DFT results

At the DFT (PBEsol) level, a neutral Al vacancy (site 3 of 3) in GaAl3O6 [R3] (40-atom cell, from the pure elements) (remark: doubtful) shows an energy of formation of 12.18 eV.